{"compound": "cesium sodium zinc telluride CsNaZnTe2", "space_group": "C2/c", "method": "r2SCAN+rVV10", "formation energy [eV per atom]": -0.97}
{"compound": "barium lead aluminum oxide BaPbAl4O8", "space_group": "Pm", "method": "HSE06", "formation energy [eV per atom]": -2.86}
{"compound": "Mn3Co8Si5", "space_group": "Pm-3m", "method": "r2SCAN", "formation energy [eV per atom]": -0.48}
{"compound": "mercury zinc sulfide Hg2ZnS3", "space_group": "Imm2", "method": "r2SCAN+rVV10", "formation energy [eV per atom]": -0.45}
{"compound": "PbZrO4", "space_group": "Cmmm", "method": "r2SCAN+rVV10", "formation energy [eV per atom]": -2.37}
{"compound": "intermetallic CaMg4Zn2", "space_group": "P42/mnm", "method": "r2SCAN", "formation energy [eV per atom]": -0.12}
{"compound": "La4SnTe3", "space_group": "P2/c", "method": "r2SCAN", "formation energy [eV per atom]": -1.66}
{"compound": "BeSiAsP", "space_group": "Cc", "method": "HSE06", "formation energy [eV per atom]": -0.37}
{"compound": "barium copper thorium telluride Ba2Cu2ThTe5", "space_group": "C2/m", "method": "r2SCAN+rVV10", "formation energy [eV per atom]": -1.32}
{"compound": "N1 Te1 Zr2", "space_group": "R3m", "method": "r2SCAN", "formation energy [eV per atom]": -1.28}
{"compound": "LiCuF2", "space_group": "R-3m", "method": "HSE06", "formation energy [eV per atom]": -2.16}
{"compound": "intermetallic Pd4AuIn3", "space_group": "P4/mmm", "method": "r2SCAN+rVV10", "formation energy [eV per atom]": -0.52}
{"compound": "intermetallic Ba3Pd6Tl5", "space_group": "Immm", "method": "r2SCAN", "formation energy [eV per atom]": -0.51}
{"compound": "yttrium germanide YGe3", "space_group": "Cmcm", "method": "r2SCAN", "formation energy [eV per atom]": -0.48}
{"compound": "Ag1 Al3 Sb2 Te2", "space_group": "P-4m2", "method": "r2SCAN", "formation energy [eV per atom]": -0.34}
{"compound": "iron platinum nitride Fe7PtN2", "space_group": "Fm-3m", "method": "r2SCAN", "formation energy [eV per atom]": -0.14}